First-principles data

PBEsol gives a (001)-oriented Gd2S3 surface (Pnma, orthorhombic) (15.1 Å film) a maximum local spin moment of 6.931 Bohr magnetons.
r2SCAN predicts that IrSn4 (P4/nbm, tetragonal) has a bulk modulus B of 80 GPa.